ordered Ga0.5Al0.5Te, freestanding sheet, biaxial strain ε∥ = -1.6% by PBEsol+SOC (remark: doubtful) => electron affinity 3.71 eV
WS2 (tungsten disulfide), freestanding sheet by DFT-PBE => electron affinity 3.78 eV
BN (boron nitride), freestanding sheet by PBEsol+D3(BJ) => electron affinity 1.49 eV
HfPtS2Te2, freestanding sheet by DFT-PBE (remark: doubtful) => electron affinity 4.49 eV
TiCrCl6, sheet by PBE+D2 => electron affinity 5.02 eV
AlTe (aluminum monotelluride), freestanding sheet by LAK => electron affinity 3.11 eV
W2MoS4Se2, freestanding sheet, biaxial strain ε∥ = +1.5% by DFT-PBEsol (remark: doubtful) => electron affinity 4.34 eV
BiSb3Te6, freestanding sheet by DFT-PBE => electron affinity 3.93 eV
GeSnSSe3, freestanding sheet, at the lattice parameters of TiSnSSe3 by DFT-PBE (remark: doubtful) => electron affinity 5.66 eV
Bi2S3 (bismuth sulfide), freestanding sheet by HSE06@PBE => electron affinity 5.13 eV
W2MoS5Se, freestanding sheet by DFT-PBE (remark: doubtful) => electron affinity 4.11 eV
AgCrP2Se6, sheet, +3.6% uniaxial strain in its plane, at right angles to a shortest lattice vector by hybrid DFT (HSE06) => electron affinity 4.33 eV